## α-cristobalite SiO2(101) with 2.4 OSiMe3 and 2.4 OH per nm², C atom (in a molecule with no bond to the surface; bonded to H and 2 C; one of 5 alike) of intact adsorbed SiPh(OMe)3, coverage 0.61 per nm²
PBEsol ΔSCF on r2SCAN+rVV10 geometries results
remark: its lab check passed, but had no case like this; one of several forms of this termination
C 1s binding energy (referenced to the vacuum level of the adsorbate-free surface, calibrated to one measured line): 290.03 eV